- ClF3 on an unsupported h-BN monolayer, not dissociated, surface concentration 0.74E14 cm-2: HSE06-D3//r2SCAN+rVV10 (remark: not checked against measurements) adsorption energy, negative when adsorption is favourable -0.23 eV
- a-InGaZnO (In:Ga:Zn = 1:3:6), O atom (bonded to 2 Ga and 1 Zn; 2.73 Å from the defect) at an O vacancy (charge 0; the missing O was bonded to 2 Ga and 1 Zn; nearest metals Ga at 1.5 Å, Ga at 1.6 Å, Zn at 2.4 Å, Ga at 3.3 Å and Zn at 3.5 Å): LAK on r2SCAN geometries (remark: such values missed their lab check; a learned potential made the glass) ¹⁷O NMR quadrupolar coupling parameter C_Q 4.36 MHz
- bare rutile TiO2(110), ordered monolayer of the phosphonic acid C4H11O3P (R-PO(OH)2 → RPO3H* + H*, R = butyl, H* on a surface anion), Γ = 3.49 molecules nm⁻², 2/cell: rev-vdW-DF2 (remark: this kind of calculation missed its lab check; sensitive to the slab's thickness; such changes were mostly too negative; protons moved, so the layer isn't quite the equation's product) Φ_coated − Φ_uncoated (step in E_vac at zero band bending) -1.44 eV
- antipolar orthorhombic (Pbca) HfO2 with Sr on 3.12% of the cation sites and W on 3.12% of the cation sites, stress-free, one quasi-random Hf30SrWO64 cell: r²SCAN (remark: not checked against measurements) energy above the polar orthorhombic phase (Pca2_1) -16.5 meV per formula unit
- gas-phase dissociative ionization e⁻ + Hf(NMe2)(OMe) → Hf(OMe) + NMe2⁺ (rearranged) + 2 e⁻: r2SCAN-D4//ωB97X-D3(BJ) (remark: not checked against measurements) thermodynamic energy threshold E_thr at 0 K 9.57 eV
- hydroxylated (0001) surface of α-Al2O3 with a bridging OH density of 15.3 nm⁻², C atom (in a molecule with no bond to the surface; bonded to 4 C; C-C 1.53 to 1.54 Å) of intact adsorbed 2,2,6,6-tetramethyl-3,5-heptanedione (enol), θ = 0.73 nm⁻²: HSE06 ΔSCF on r2SCAN+rVV10 geometries (remark: its lab check passed, but had no case like this) C 1s binding energy (referenced to the vacuum level of the adsorbate-free surface, calibrated to one measured line) 290.35 eV
- cubic palladium (space group Fm-3m), substitutional Rh on the Pd site at the 1/2⟨110⟩ edge dislocation, 1/2⟨110⟩(111) slip system, dislocation line along ⟨112⟩, one defect every 9.5 Å along the dislocation: RPBE on PBEsol geometries (remark: the same calculation in r2SCAN missed its lab check in other metals) segregation energy to the dislocation, sign chosen so that positive means attraction 0.04 eV
- a Ge vacancy near the interface of SiO2 on Si0.75Ge0.25(110) strained to Si, 4.6 Å into the Si0.75Ge0.25 from interface 2, at a site bonded to 4 Si, Fermi level at the VBM of Si0.75Ge0.25, against Ge: r²SCAN (remark: one site in one model; a nearby site is lower; a lower state of another sort isn't counted; includes a wider rearrangement of the stack; the carrier is trapped on other atoms nearby; its rebonding leaves an atom further out short of a bond; not checked against measurements) E_form(q = -1) 5.18 eV
- cubic gallium(III) phosphide, substitutional Ti impurity at the Ga site (Ti_Ga), charge +1, atom: Ga with 4 P at 2.35 to 2.39 Å, 3.9 Å from the defect: PBEsol ΔSCF on r2SCAN geometries (remark: such values missed their lab check, which had only other elements; one k-point can split like atoms by about 0.3 eV) ΔBE(Ga 2p) vs. defect-free bulk 0.29 eV
- Si adlayer on the Rh(100) surface, simulation cell of 1.16 nm² in the surface plane: rev-vdW-DF2 (remark: at best metastable in rev-vdW-DF2) work function Φ at 16.3 nm⁻² 4.84 eV, average Bader charge per adsorbate at a coverage of 16.3 nm⁻² 0.42 e
- beta-Ga2O3(010) bearing 5.8 terminal OH/nm² and 5.8 bridging OH/nm², etch step *Ga + *OH + HCl(g) + H2O(g) → *Ga-Cl + H2O(g) + H2O(g) (HCl turning OH into H2O, with H2O as the proton's relay), periodic slab with a lateral area of 1.37 nm²: rev-vdW-DF2//r2SCAN+rVV10 (remark: not checked against measurements) simultaneous adsorption energy of both reactant molecules (below zero when bound) -1.12 eV, reaction energy ΔE_r (free reactants → free products) -0.02 eV, ΔE_rxn (separated reactants → separated products, best site found) -0.56 eV, energy change on forming the adsorbed products from the separated reactants -1.84 eV
- SiH3CH3(ads) → SiH2CH3(ads) + H(ads) on C54 TiSi2(111) (Si termination, CH3CH(CH3)O precoverage 4.4 nm⁻²), simulation cell of 1.36 nm² in the surface plane: harmonic transition-state theory on RPBE//rev-vdW-DF2 (remark: the surface itself rearranges; the layer rearranges into a lower form than its reference; an adsorbed state may be short-lived; the layer has a lower arrangement that the search missed; the saddle has no imaginary mode on a rigid slab; counts from the reactant's rearranged layer; the top may be too high, as its layer is in a higher form than the reactant's; the search may have missed a lower arrangement of the layer; may be too fast, as any rise to the separated fragments isn't counted; a reactant or product has no intact minimum; the reactant is unbound in this method, so this means little) log₁₀ of the forward rate constant k_f (s⁻¹) at 200 °C -13.0, log₁₀ of the forward rate constant k_f (s⁻¹) at 300 °C -9.1, log₁₀ of the forward rate constant k_f (s⁻¹) at 400 °C -6.3
- gaseous WCl5(OSiMe3)⁺, doublet, cation of: pentachloro(trimethylsiloxo)tungsten: ωB97X-D3(BJ) (remark: the ion is at best metastable) Hirshfeld charge q(W) 0.66 e, least positive chlorine partial atomic charge (Hirshfeld) -0.03 e, Hirshfeld charge of the most positive chlorine atom 0.06 e, Hirshfeld q(OSiMe3) 0.26 e, Hirshfeld spin on W 0.01, lowest Hirshfeld spin population among the chlorine atoms 0.00
- zinc-blende indium(III) phosphide, P antisite on the In site next to a P antisite on the In site (P_In–P_In), charge -1, spin 1/2, about C1 symmetry, nucleus: In with 4 P at 2.55 to 2.57 Å, 3.74 Å from the atom with the most spin: r2SCAN on HSE06 geometries (remark: this charge is never the stable one; the isotropic part lacks core polarization; in a test radical the isotropic part was over 25% off the all-electron value) A_iso(¹¹⁵In) 239 MHz, anisotropic ¹¹⁵In hyperfine interaction constant b (A∥ = a + 2b) 6.72 MHz
- bare Ge(100) slab with p(2×2) dimer buckling, N atom (bonded to 2 C and Hf, and to Ge of the surface; one of 2 alike) of intact adsorbed HfCp(NMe2)3, θ = 0.78 nm⁻²: HSE06 ΔSCF on r2SCAN+rVV10 geometries (remark: not checked against measurements; partly dissociated, with a bond stretched by over 18%) N 1s core-level shift (CLS) vs. N bonded to 2 C and Hf in gas-phase CpHf(NMe2)3, averaged over 3 such atoms 0.99 eV
- gas-phase abstraction Pt(CH3)3Cp + NH2 → Pt(CH2)(CH3)2Cp + NH3: ωB97M-V//ωB97X-D3(BJ) (remark: this method missed its lab check on transition metals' reaction enthalpies) 298 K reaction enthalpy -29.3 kJ/mol, reaction Gibbs free energy (T = 100 °C, p = 1 bar) -31.4 kJ/mol, reaction Gibbs free energy (T = 200 °C, p = 1 bar) -32.4 kJ/mol, reaction Gibbs free energy (T = 300 °C, p = 1 bar) -33.5 kJ/mol, reaction Gibbs free energy (T = 400 °C, p = 1 bar) -34.6 kJ/mol
- hexagonal niobium mononitride (space group P-6m2), vacancy-mediated Fe diffusion, substitutional on the Nb site, paired with V_Nb: optB86b-vdW on r2SCAN geometries (remark: the same calculation in r2SCAN missed its lab check) diffusion activation energy at constant vacancy concentration 2.34 eV
- cubic yttria (space group Ia-3), substitutional Hf impurity at the Y site next to a substitutional Ca impurity at the Y site (Hf_Y–Ca_Y), charge -1, spin 1/2, on the Y site with 6 O at a mean 2.28 Å and the Y site with 6 O at a mean 2.28 Å, about C1 symmetry, nucleus: Y with 6 O at 2.24 to 2.38 Å, 3.8 Å from the atom with the most spin: PBEsol on HSE06 geometries integrated spin magnetization in the atom's Voronoi volume 0.133 electrons
- HfO2 on Ge(001), O atom (bonded to 2 Hf at 1.94 to 1.98 Å with an angle of 165°; 3.3 Å from the defect's centre; 2.3 Å into the amorphous HfO2 from the interface) at a Ge dangling bond (backed by two Ge and one O) with added F (charge 0; 0.2 Å into the amorphous HfO2 from the interface) in a stack: HSE06 ΔSCF (remark: atoms' shifts narrowly missed their lab check; one small model of the interface) O 1s chemical shift relative to the same atom in the absence of the defect -0.21 eV
- Al–N(CH3)3 bond cleavage in Al(N(CH3)3)* to give Al* + N(CH3)3* on the Al-terminated (100) surface of NiAl: harmonic transition-state theory on RPBE//rev-vdW-DF2 log₁₀ of the forward rate constant k_f (s⁻¹) at 200 °C 5.6, log₁₀ of the forward rate constant k_f (s⁻¹) at 300 °C 7.0, log₁₀ of the forward rate constant k_f (s⁻¹) at 400 °C 8.0, log10(k_rev/s⁻¹) at 300 °C, per site at unit coverages 10.3
- 4H-SiC (space group P63mc), F on C's site next to Ga on Si's site, 4H polytype, charge 0, on the Si site with 4 C at 1.89 to 1.90 Å and the C site with 4 Si at 1.89 Å: r²SCAN (remark: such values missed their lab check) C 1s core-electron binding energy shift ΔCEBE referenced to defect-free bulk (initial-state model, mean of 2 atoms at a distance of 3.2 Å from the defect centre) 0.35 eV, Si 2p core-electron binding energy shift ΔCEBE referenced to defect-free bulk (initial-state model, mean of 2 atoms at a distance of 3.6 Å from the defect centre) -0.10 eV, Si 2p core-electron binding energy shift ΔCEBE referenced to defect-free bulk (initial-state model, mean of 2 atoms at a distance of 3.8 Å from the defect centre) -0.07 eV, C 1s E_B(defective) − E_B(pristine) in the initial-state picture for an atom 3.9 Å from the defect centre 0.33 eV, C 1s E_B(defective) − E_B(pristine) in the initial-state picture for an atom 5.2 Å from the defect centre 0.20 eV, Si 2p E_B(defective) − E_B(pristine) in the initial-state picture for an atom 5.4 Å from the defect centre 0.20 eV
- Si–C bond cleavage in the SiC or SiCO cluster model Si(OH)3-CH2SiH3 by HF in aqueous solution, dissociative route in 1 M etchant with 6 extra explicit solvent waters: LC-ωPBE-D3(BJ)/SMD//B3LYP-D4 (remark: this method missed its lab check) ΔG‡(25 °C, largest rise from reactants or any earlier minimum) 165.5 kJ/mol, log10 k (Eyring, per bond, k in s⁻¹, 25 °C, 1 M etchant) -16.2
- a-InGaZnO4 (6.9 OH/nm²), band of the O-H stretch of weakly hydrogen-bonded OH bonded to two Zn (one mode per cell) at the reacting site before the step O-H* + O-SiH3* → (O)2SiH2* + H2 (earlier: SiH3(NiPr2) binds at O-H and loses NiPr2 as HNiPr2), lateral cell size 1.2 nm²: r2SCAN+rVV10 (remark: such values missed their lab check in r2SCAN+rVV10; one small patch, and a learned potential made the glass; rough for a hydrogen-bonded group) ν_anh (Morse estimate) 3499 1/cm
- reaction of WOCl4 with CH3SH to form WO(CH3S)Cl3 and HCl in the gas phase: transition-state theory with Eckart tunneling on PW6B95-D3(BJ)//ωB97X-D3(BJ) (remark: the same calculation in ωB97M-V missed its lab check on rates) log₁₀ of the rate coefficient in cm³ molecule⁻¹ s⁻¹ at 100 °C in the high-pressure limit -16.8, log₁₀ of the rate coefficient in cm³ molecule⁻¹ s⁻¹ at 200 °C in the high-pressure limit -16.3, log₁₀ of the rate coefficient in cm³ molecule⁻¹ s⁻¹ at 300 °C in the high-pressure limit -16.0, log₁₀ of the rate coefficient in cm³ molecule⁻¹ s⁻¹ at 400 °C in the high-pressure limit -15.7
- chlorine transfer to the surface (AlCl3* → AlCl2* + Cl*) on θ-CuAl2(001) with Al termination and an initial I adatom density of 6.8 nm⁻², simulation cell of 1.46 nm² in the surface plane: RPBE//rev-vdW-DF2 (remark: the surface itself rearranges; the saddle has no imaginary mode on a rigid slab; the layer rearranges into a higher form than its reference, and a lower one may exist) activation energy (E_a) relative to the adsorbed reactant state 1.90 eV
- clean AlAs (110), neutral Ga atom on Al's site, 1.36 nm² slab cell: r2SCAN+rVV10 Ga Bader charge, top atomic layer 0.69 e, Bader atomic charge of Ga in layer 2 0.74 e, q_Bader(Ga), third atomic layer 0.77 e, Bader charge of Ga in layer 4 0.79 e, q_Bader(Ga), sixth atomic layer 0.79 e
- V_Si plus added H close to the interface between HfO2 and Si(001), interface 1 (HfO2 on the upper Si(001) face), 3.1 Å into the Si: TASK (remark: one site in one model; a metastable level in HSE06; the passivant doesn't stay bonded at the defect; includes a wider rearrangement of the stack; the defect moves or rebonds away from this site; its depth differs with its charge; the same calculation in HSE06 missed its lab check) thermodynamic charge-state transition energy (+1/0) from the top of the silicon valence band 0.16 eV
- I elimination from adsorbed NbI5 to adsorbed NbI4 on Si-terminated NbSi2(10-12) already carrying 5.2 I/nm², simulation cell of 1.53 nm² in the surface plane: r2SCAN+rVV10//rev-vdW-DF2 (remark: the same calculation in rev-vdW-DF2 missed its lab check on clean surfaces' barriers; any barrier to entering the layer is left out; only an estimate, as no saddle converged) transition-state energy relative to the gas-phase reactant -1.21 eV
- a-SiOₓ (x = 1.75, Si40O70 model), reaction Si-O + HBr → Si-Br + H-O of one molecule with one Si-O bond, site selected as typical, Si–O distance 1.62 Å, first shell of 4 O for the attacked Si and 2 Si for the leaving O, Si–O–Si = 127°: PBE0-D3(BJ) on r2SCAN+rVV10 geometries (remark: barely checked against measurements; the glass is a bond-switching model; probably about 0.2 eV too low, to judge by coupled cluster on molecules; the attacked bond doesn't fully break) barrier height ΔE‡ relative to the infinitely separated molecule and glass 1.64 eV, reaction barrier measured from the molecule's most stable state beside the bond 1.81 eV
- monoclinic zirconium dioxide, substitutional Ta impurity at the Zr site next to a substitutional Al impurity at the Zr site (Ta_Zr–Al_Zr), charge +1, spin 1/2, about C1 symmetry, nucleus: O with 3 Zr at 2.04 to 2.18 Å, 2.98 Å from the atom with the most spin: DD-PBE0 on HSE06 geometries (remark: a lower, rearranged state exists) isotropic ¹⁷O HFCC -2.81 MHz, anisotropic part b of the ¹⁷O hyperfine interaction (A∥ = a_iso + 2b) -3.64 MHz, oxygen-17 quadrupole coupling constant (QCC) -0.91 MHz, integrated spin magnetization in the atom's Voronoi volume 0.020 electrons
- Ag diffusion in bulk hcp Ru: GGA-PBEsol (remark: the same calculation in r2SCAN missed its lab check) diffusion barrier of the Ag_RuV_Ru pair 2.45 eV
- GaAlAs2:Mg (P-4m2, 12.5% of Ga sites, [Mg] = 1.4×10²¹ cm⁻³), ordered alloy, neutral dopants in a periodic supercell, undoped r2SCAN lattice parameters, without SOC: LAK on r2SCAN geometries (remark: not checked against measurements) M_rms·V_cell for dopant scattering of holes (q = 0.78 Å⁻¹, states 0.23 eV from E_v) 53 eV Å³